Computed values

With DFT-LDA, we obtain for Sc incorporated on the vanadium sublattice (Sc_V) in TaWV2Se8 (space group Imm2, No. 44) (1/4 substitution) a density of states within about 0.4 eV of the Fermi level of 0.644 states/eV per atom, a net spin moment of the cell of 0.004 μB and a largest spin moment on one atom of 0.003 μB. Calculations on the (010) surface of Sr2ZnNBi (space group P21/m) (8.4 Å film) with DFT (PBEsol) yield a surface energy of 0.76 J/m².